{"formula": "GeO4Ti", "sg": "P21/c", "xc": "MACE-MPA-0 (machine-learned potential)", "volume [Å3/atom]": 10.2}
{"formula": "CaH3Li", "sg": "Pm-3m", "xc": "DFT-PBEsol", "volumetric mass density [g/cm^3]": 1.816, "average nearest-neighbor distance [Å]": 1.937, "lattice parameter along the a axis [Å]": 3.577, "average distance from the Ca site to its 12 nearest neighbors [Å]": 2.529}
{"formula": "Ti2PtSiGe", "sg": "I4/m", "xc": "DFT-PBEsol", "formation energy per atom [eV/atom]": -0.84}
{"formula": "SSe2Te3Zn6", "sg": "Pm", "case": "ε_biax = -1.5% in the (001) plane", "xc": "DFT-PBEsol", "electron band mass [m0]": 0.10}
{"formula": "Au3Cr", "sg": "Pm-3m", "case": "ε_biax = +1% in the (001) plane", "xc": "DFT (LDA)", "density of electronic states g(E) within roughly 0.2 eV on either side of the Fermi level [states/eV per atom]": 0.518, "avg. Fermi velocity vF [10⁵ m/s]": 4.547, "spin polarization around the Fermi energy [%]": 3.81, "max. atomic spin moment ms [μB]": 3.737, "orbital magnetic moment of the most magnetic element [μB]": -0.019, "strain energy [meV atom⁻¹]": 1.024}
{"formula": "In2O3", "sg": "Cmcm", "expt.": "In2O3 (Ia-3): formation enthalpy = -221.3 kcal/mol (298 K)", "xc": "TPSS", "remark": "doubtful: it includes the strain energy of another functional's geometry", "formation energy per atom [eV/atom]": -1.49}
{"formula": "CoGaSc2", "sg": "P4/mmm", "xc": "MACE-MPA-0 (machine-learned potential)", "remark": "without LO-TO splitting", "highest phonon wavenumber at q = 0 (without LO–TO splitting) [cm-1]": 218}
{"formula": "Cd2Se4SnZn", "sg": "P1", "xc": "PET-OMAD-S+D3(BJ) (machine-learned potential)", "Voigt–Reuss–Hill shear modulus [GPa]": 11.87, "Young's modulus E in the Hill approximation [GPa]": 32.65, "Poisson's ratio (Voigt–Reuss–Hill average)": 0.376, "longitudinal wave velocity of the polycrystalline aggregate [km s⁻¹]": 3.157, "aggregate shear-wave velocity VS [km s⁻¹]": 1.409, "elastic Debye temperature θD [K]": 161.5}
{"formula": "Cu5InF8", "sg": "R-3m", "xc": "DFT-PBEsol", "formation energy per atom [eV/atom]": -1.21}
{"formula": "BrClIY", "sg": "P-1", "case": "uniaxial [010] strain of +1%, laterally clamped", "xc": "HSE06+D3(BJ)", "electron band mass [m0]": 1.12}
{"formula": "Au2CdSe4Si", "sg": "I-42m", "xc": "MS0", "calculated bandgap energy [eV]": 0.00}
{"formula": "MgPbSnTe3", "sg": "Imm2", "xc": "hybrid DFT (HSE06)", "calculated minimum vertical band gap [eV]": 1.347}
{"formula": "S2Sc3Te", "sg": "P-3m1", "case": "ε_biax = -1.5% in the (0001) plane", "xc": "r2SCAN+D3(BJ)", "density of electronic states g(E) within roughly 0.4 eV on either side of the Fermi level [states/eV per atom]": 0.545, "strain energy [meV atom⁻¹]": 4.176, "⟨σ∥⟩ (tension positive) [GPa]": -1.960}
{"formula": "LuMn6Se8", "sg": "Fm-3m", "case": "uniaxial [111] strain of -1%", "xc": "DFT-PBEsol", "remark": "not the ground state", "magnetic moment per atom [μ_B/atom]": 1.69}
{"formula": "M-carbon (C)", "sg": "C2/m", "xc": "CHGNet 0.3.0 (machine-learned potential)", "minimum optical phonon frequency ω_min at the Γ point (imaginary modes negative) [cm-1]": 414.3}
{"formula": "D0a Ni3Ta", "case": "uniaxial [100] strain of +1%", "xc": "EAM (force field)", "strain energy [meV atom⁻¹]": 0.910, "uniaxial stress (tension positive) [GPa]": 2.462}